Simulation summary

crystal, symmetry, system, theory, remark, result
Zn4S3Te, R3m, "neutral Zn vacancy (site 4 of 4), 32-atom cell", r2SCAN+D4, doubtful, theoretical widest band gap in the vicinity of the Fermi level 1.590 eV
ordered Cd0.2Zn0.8S0.4Te0.6, "Cm, monoclinic", -, PBEsol, -, ΔE_f -0.52 eV per atom
Ca2Pt3Cu, "R-3m, rhombohedral", "point defect Ca_Pt^{0}, 24-atom supercell, referenced to the pure elements", PET-OMat-S (machine-learned potential), -, defect formation energy 2.36 eV
Ba2SrCl6 (110), "Immm, orthorhombic", 8.2 Å thick film, MS-PBEl, -, CBM depth below vacuum 1.15 eV